First-principles data

- C₈H₁₄O₄ [P1, triclinic], +0.5% (010) biaxial strain: r2SCAN+D3(BJ) (remark: doubtful) orientationally averaged effective hole mass (harmonic average) 3.782 m_0
- Fe₂Pt₂Rh₃ [C2/m, monoclinic]: PBEsol+DMFT (remark: not the ground state) highest long-lived on-site d-electron moment in the paramagnetic (PM) phase 2.693 μB, maximum short-time (τ = 0) d-shell moment 2.908 μB
- C₃Hf₅SiTa [P3m1, trigonal]: PET-OMat-S (machine-learned potential) lowest optical phonon frequency at Γ (imaginary shown as negative) -39.55 cm-1
- Ba₂BrIO₄Y₂ [P4mm, tetragonal]: SevenNet-0 (machine-learned potential) lowest optical phonon frequency at Γ (imaginary shown as negative) -35.99 cm-1
- In₂NaNi₂ [C2/m, monoclinic]: PET-OMat-S (machine-learned potential) bulk modulus B0 51 GPa
- Pd₃Te₈ [R3̄, rhombohedral], uniaxial strain ε = +0.8% along [0001]: r2SCAN meta-GGA length of lattice vector a 9.471 Å, c-axis lattice parameter 10.89 Å, D_calc 7.889 g/cm^3, avg. NN distance rNN 2.690 Å, shortest Te–neighbor distance in the first coordination shell 2.674 Å, maximum first-shell Te–neighbour separation r_max 3.204 Å
- SSe₄Sn₅ [C2/m, monoclinic]: DFT (PBEsol) (remark: without LO-TO splitting) highest optical phonon frequency at Γ 175 cm-1
- PdTaV [P4mm, tetragonal], P = 3 GPa: DFT (PBEsol) DOS near EF (about ±0.2 eV) 0.889 states/eV per atom